First-principles data

r2SCAN+rVV10 predicts that NbO(100) (Pm-3m) with a Cu(111) (Fm-3m) overlayer has a W_sep of 3.29 J/m^2, a d_min (film–substrate) of 2.56 Å and a Φ(film) − Φ(substrate) of 1.61 eV.